Calculated properties

Formula & Method & Remark & Result \\
\hline
Fm-3m Li2O(111) on P63/mmc InGaO3(0001) & r²SCAN+rVV10 with HSE06 band edges & - & valence band step from InGaO$_{3}$ to Li$_{2}$O 2.73 eV; conduction band step from InGaO$_{3}$ to Li$_{2}$O 6.10 eV \\
junction between Zn$_{x}$Mg$_{1-x}$Se (x = 0.75) and Ge (substrate: Ge(110)) & HSE06 + SOC & this method failed a lab check: barrier for electrons & conduction band step from Zn$_{0.75}$Mg$_{0.25}$Se to Ge -0.119 eV \\
cubic SiGe (110)/rhombohedral SbI$_{3}$ (01$\bar{1}$2) & r²SCAN+rVV10 & - & separation work 0.691 J/m2; d$_{min}$ (film–substrate) 2.47 Å; interfacial dipole -0.189 eV \\
orthorhombic Cu$_{2}$HgSiS$_{4}$ (010)/hexagonal Zr$_{2}$N$_{2}$S (0001) & r²SCAN+rVV10 & - & separation work 0.945 J/m2; d$_{min}$ (film–substrate) 1.95 Å; interfacial dipole 0.269 eV \\
Pnma NdGaO3(110) on Pnnm FeP2(010) & r²SCAN+rVV10 with HSE06 band edges & 4f levels left out & valence band step from FeP$_{2}$ to NdGaO$_{3}$ -2.23 eV; conduction band step from FeP$_{2}$ to NdGaO$_{3}$ 1.83 eV \\
hexagonal Ta$_{3}$AlC$_{2}$ (0001) on top of tetragonal InGaAs$_{2}$ (100) [zincblende (110)] & r²SCAN+rVV10 with HSE06 band edges & this method failed a lab check: a barrier's change between two metals on one substrate & electron barrier height -0.236 eV; hole barrier height 0.795 eV \\
cubic RhSi (100)/cubic Au (100) & r²SCAN+rVV10 & - & separation work 2.37 J/m2; d$_{min}$ (film–substrate) 2.47 Å; CPD -0.590 eV \\
cubic CdTe (111)B/hexagonal MoTe$_{2}$ (0001) & r²SCAN+rVV10 & - & separation work 0.206 J/m2; d$_{min}$ (film–substrate) 3.89 Å; interfacial dipole 0.00473 eV \\